When K1 Nd1 S4 Si1 in P2₁, #4 is calculated with r2SCAN+rVV10, the electron effective mass along b is 0.80 m₀, the effective mass m_n* for electrons 14° away from the a axis is 1.2 m₀ and the conduction-band effective mass at 14° from the normal to the (001) plane is 4.1 m₀.